Calculated properties

formula, symmetry, case, theory, result
thallium pyrovanadate, #164, -, DFT-HSE06, calculated min. direct gap 3.30 eV; calculated band gap with SOC 3.03 eV
PtBa3, #65, (150)-oriented surface, DFT-r2SCAN, specific surface energy 0.3 J m-2